When the recoil ejection of SiCl2 from the surface of rearranged amorphous SiO2 with OH, then modified by adding 4.1 HCl per nm² (single trajectory, 24.4 eV kick to the whole SiCl2 group along the outward normal (2 Si-O surface bonds, Si 2.29 Å below the topmost atom), 1.45 nm² cell at 0 K, fragment taken as the kicked atoms with the ligands they carried, less any lost on the way) is calculated with r2SCAN molecular dynamics (remark: a learned potential made the glass), the greatest force pulling the departing fragment back is 8.76 eV/Å and the rise of the departing fragment at the greatest force is 1.10 Å. We ran r2SCAN molecular dynamics on the recoil ejection of HfF from the surface of reconstructed clean m-HfO2(001) surface, subsequently with O exchanged for 2 F (0.9 per nm²) (outward-normal kick to the whole HfF group incl. shared ligands, 6 Hf-O and 1 F-Hf bonds to the surface, Hf 1.42 Å below the highest atom, 1.06 nm² cell, 0 K, one trajectory, 23.85 eV recoil, departing fragment = kicked atoms plus ligands that stayed on them, minus any that broke away) and found that its greatest force pulling the departing fragment back is 7.78 eV/Å and its rise of the departing fragment at the greatest force is 0.59 Å.